Simulation summary

Compound & Space group & System & Theory & Remark & Result \\
\hline
B₄HMgSc₃ & P3m1 & - & r2SCAN meta-GGA & - & shear elastic modulus 73 GPa; Young's modulus E 180 GPa \\
BaTb2Ir6 & P-3m1 & - & r2SCAN meta-GGA & 4f levels left out & theoretical VBM–CBM gap 0.00 eV \\
Br₄K₂Sr & Pbam & - & HSE06 hybrid DFT & - & theoretical VBM–CBM gap 5.52 eV \\
Sc2ZrO4 & Cmcm & (001) surface & r2SCAN meta-GGA & - & γ_surf 1.27 J/m² \\
chalcopyrite zinc silicon nitride & - & - & r2SCAN meta-GGA & - & mean atomic volume 10.2 Å³/atom \\
AgBr₃GeH₃P & Pc & - & HSE06 hybrid DFT & - & ΔE_f -0.38 eV/atom \\
aluminum selenate & P2₁3 & - & r2SCAN meta-GGA & - & magnetic moment per atom 0.00 Bohr magnetons per atom \\
Ga₂Lu₂O₇Zn(11-20) slab & P6₃mc & - & r2SCAN meta-GGA & - & γ_surf 1.19 J/m² \\
MgZnTa4O12 & Cmmm & - & HSE06 hybrid DFT & - & magnetic moment per atom 0.00 Bohr magnetons per atom \\
In2GaO4(OH) & Pmn21 & - & r2SCAN meta-GGA & - & bulk modulus B 143 GPa \\
Al17P18H3 & R3m & - & r2SCAN meta-GGA & - & ε_elec from r2SCAN 7.17 \\
As₇Na₂Te₁₂ & C2/m & compare: mixture & RPBE & - & RPBE band gap 0.00 eV \\
Ba₂Sb(1 1 0) slab & I4/mmm & - & r²SCAN+rVV10 & - & γ_surf 0.58 J/m² \\
N₁₃O₁₇Ti₁₈ & Amm2 & - & r2SCAN meta-GGA & - & ΔE_f -2.50 eV/atom \\
W4BeB4 & Cmcm & - & DFT (PBEsol) & - & theoretical VBM–CBM gap 0.00 eV \\
Ba₄CoNbO₁₂Ta₂ & R-3m & - & r2SCAN meta-GGA & - & bulk modulus B 151 GPa \\